formula & symmetry & system & theory & remark & result & experiment \\
\hline
CrCu3Te4 & P-43m & - & DFT-PBEsol & - & volume per atom 24.5 Å3/atom & - \\
AgAu7CuSn2 & Cm & -2.25% uniaxial strain along [100] & DFT (r2SCAN) & doubtful: two programs disagree under PBEsol & longest center-to-vertex distance in the Ag coordination polyhedron 3.347 Å & - \\
HfO8TaTi2 & C2/m & - & PET-OMat-S (machine-learned potential) & - & bulk modulus B_0 205 GPa & - \\
BrPdS & C2/m & biaxially strained by -1.5% in the (001) plane & HSE12 & - & calculated band gap 1.72 eV & - \\
As2GeZn & R3m & - & M11-L & - & calculated band gap 0.00 eV & As2GeZn (chalcopyrite, I-42d): band gap 1.15 eV (300 K) \\
Co2CrSn & Fm-3m & - & DFT (r2SCAN) & - & formation enthalpy 0.03 eV atom⁻¹ & - \\
Ni6SbTa & P4/mmm & - & MACE-MPA-0 (machine-learned potential) & - & formation enthalpy -0.23 eV atom⁻¹ & - \\
Mg2Pt4B & Cmmm & -2% biaxial strain in the (001) plane & DFT-PBEsol & - & volume per atom 14.4 Å3/atom & - \\
Bi2Cu3KRb2 & R-3m & in the Rb2KCu3Sb2 lattice & DFT (r2SCAN) & - & calculated band gap 1.41 eV & - \\
Ti5SnGa2O2 & Amm2 & - & MACE-MPA-0 (machine-learned potential) & - & volume per atom 14.7 Å3/atom & - \\
C2H6Cl2SO & P2_1 & pressurized to 6 GPa & PBEsol+D3 & - & volume per atom 9.5 Å3/atom & - \\
ordered WSe1.25Te0.75 & Cm & - & r²SCAN+D3(BJ) & - & calculated band gap 1.01 eV & - \\
IrMoO5 & Amm2 & - & DFT (r2SCAN) & - & formation enthalpy -1.41 eV atom⁻¹ & - \\
AlCo5 & P4/mmm & - & DFT-PBEsol & without LO-TO splitting & highest Γ-point phonon frequency 332 cm⁻¹ & - \\
U2Co2Ga & P4/mbm & - & DFT (LDA) & - & volume per atom 15.9 Å3/atom & - \\
CsCuNpS3 & Cmcm & [010] axis strained uniaxially by +3% & HISS & - & magnetic moment 0.50 μ_B/atom & - \\